Within transition-state theory on rev-vdW-DF2//r2SCAN+rVV10, the reaction [C5H7O2]* + HfCl4 → Cl* + [C5H7O2]HfCl3* at a full inhibitor layer of acetylacetone (enol) (bound by Hacac + OH* → C5H7O2* + H2O; 3.6 per nm²) on amorphous Al$_2$O$_3$ with 7.2 OH/nm² (1.11 nm² periodic slab, gas held at 10 Pa) (remark: not checked against measurements; an unconfirmed saddle; one patch of a glass that a learned potential made; the slab has a lower form; with estimated vibrations) is found to have a Arrhenius activation energy of the reaction from the adsorbed state (250 °C) of 1.39 eV, a log10 of the rate constant of the reaction from the adsorbed state in s⁻¹ (250 °C) of -0.3 and a log10 of the reaction probability per collision (250 °C) of -4.4. The reaction Hf(NMe2)4 → C8H23HfN4* + H* (by C-H scission, on the surface's metal atoms; Hf(NMe2)4 = tetrakis(dimethylamido)hafnium) at a full inhibitor layer of bis(dimethylamino)dimethylsilane (bound by SiMe2(NMe2)2 → SiC4H12N* + C2H6N*; 1.1 per nm²), less one molecule per cell, on bare TiN(100) (1.78 nm² cell, gas at 10 Pa) was studied in transition-state theory on r2SCAN+rVV10 (remark: not checked against measurements; with estimated vibrations), where its Arrhenius activation energy of the reaction from the adsorbed state (250 °C) equals 2.42 eV, its log10 of the prefactor of the reaction from the adsorbed state in s⁻¹ (250 °C) equals 13.1, its log10 of the rate constant of the reaction from the adsorbed state in s⁻¹ (250 °C) equals -10.3 and its log10 of the reaction probability per collision (250 °C) equals -4.8. Within transition-state theory on rev-vdW-DF2//r2SCAN+rVV10, the reaction NH2* + BuSH → SBu* + NH3 (BuSH = butanethiol) on Si(100)-2×1 fully covered by H–Si–Si–NH$_2$ dimers with the same orientation along the row (1.18 nm² periodic slab, gas held at 10 Pa) (remark: this method missed its lab check on sticking probabilities) is found to have a Arrhenius activation energy of the reaction from the adsorbed state (250 °C) of 0.49 eV, a log10 of the rate constant of the reaction from the adsorbed state in s⁻¹ (250 °C) of 5.5, a log10 of the reverse rate constant in s⁻¹ (250 °C) of 5.0 and a log10 of the reaction probability per collision (250 °C) of -7.0. The reaction Si2H6 → SiH2(SiH3)* + H* (opening one of the surface's Si-O bonds) on SiO$_2$ (amorphous, dried, strained exposed Si, 1.4 free OH/nm²) (1.45 nm² periodic slab, gas held at 10 Pa) was studied in transition-state theory on r2SCAN+rVV10 (remark: this method missed its lab check on sticking probabilities; a lower, reacted state exists; one patch of a glass that a learned potential made; the slab has a lower form), where its Arrhenius activation energy of the reaction from the adsorbed state (250 °C) equals 0.37 eV, its log10 of the prefactor of the reaction from the adsorbed state in s⁻¹ (250 °C) equals 10.7, its log10 of the rate constant of the reaction from the adsorbed state in s⁻¹ (250 °C) equals 7.2, its log10 of the reverse rate constant in s⁻¹ (250 °C) equals -2.5 and its log10 of the forward rate per site in s⁻¹, ignoring the reverse reaction (250 °C) equals -0.2.